DFT results

| Formula | Space group | Case | Theory | Remark | Result |
|---|---|---|---|---|---|
| sodium copper arsenide (NaCuAs) | P63/mmc | (11-20) surface plane, 8.1 Å thick | PBE | - | average DOS within approximately ±0.2 eV of the Fermi level 1.008 states/eV per atom |
| ordered SnS1.5Se0.5 | Ima2 | Fe_Sn defect (next to 5 S and 1 Se), 1 out of 8 | WC | doubtful: it includes the strain energy of another functional's geometry | ΔE_sub 0.6 eV |
| SnPb3F8 | Pm-3m | - | PBE | doubtful: it includes the strain energy of another functional's geometry | E_mix (ref. PbF2 and SnF2, both Fm-3m) 0.494 meV/atom |
| ordered Hf0.5Ti0.5N | P4/nmm | (100) surface plane, 6.3 Å thick | PBE | - | mean nearest-neighbour (NN) spacing 2.076 Å; z_max − z_min of the slab's atomic positions 4.625 Å; minimum atomic pair distance r_min 1.994 Å |
| MoWSe3Te | P3m1 | neutral V_W defect, supercell size: 24 atoms | r²SCAN+rVV10 | - | computed electronic gap between occupied and empty levels 0.000 eV |
| BiSrO2I | Cmcm | (100) surface plane, 8.8 Å thick | HSEsol | - | computed minimum direct energy gap 1.905 eV |
| EuGaAl2As | P3m1 | Si substituting for Al (7-fold site), 1 in 12 | PBEsol | doubtful | average DOS within approximately ±0.4 eV of the Fermi level 0.790 states/eV per atom; spin polarisation in the vicinity of the Fermi level 64.12 % |
| SrNi2Ge2 | I4/mmm | (100) surface, 12.4 Å film | PBE | - | surface formation energy 1.2 J m-2 |
| In2CTe | Cm | - | PBE | - | volume per atom 25 Å³ per atom |
| SnGeSi4 | Cm | In_Si defect (site 3 of 8), 1 out of 24 | r2SCAN | doubtful | average DOS within approximately ±0.4 eV of the Fermi level 0.099 states/eV per atom |
| ε-FeSi | - | (001) surface plane, 8.8 Å thick | LDA | - | largest on-site spin moment 1.555 μB |
| Ti2GeO6 | C222 | - | PBE | doubtful | hole effective mass mh* harmonically averaged over directions 2.208 m_e |